DFT results

non-crystalline WO3, reaction W-O + NH3 → W-NH2 + H-O of one molecule with one W-O bond, 3-bond average, typical sites | r2SCAN on r2SCAN+rVV10 geometries (remark: barely checked against measurements; a learned potential made the glass; its cells are open ones, with large voids; probably about 0.2 eV too low, to judge by coupled cluster on molecules; the search is unsure in glasses with a metal; at some sites the attacked bond doesn't fully break) | energy of the transition state with respect to the separated reactants (free molecule and glass) 0.89 eV